formula & space group & case & theory & M$_{tot}$(host cell + one Al atom) − M$_{tot}$(host cell) [μB] \\
\hline
Eu-Mg-Pd compound EuMgPd & Pnma & $\mathrm{Al_{i}}$ defect & r²SCAN & 0.81 \\